{"compound": "N-for-O substitution with extra F near the interface of a-SiO2 capping a-InGaZnO4 (model 2)", "system": "3.5 Å from interface 1 on the amorphous InGaZnO4 side", "method": "hybrid DFT (HSE06)", "remark": "one site in one model; this method missed its lab check", "isotropic N-14 hyperfine coupling constant of the atom with the largest spin density, charge state -1 [MHz]": 29.6}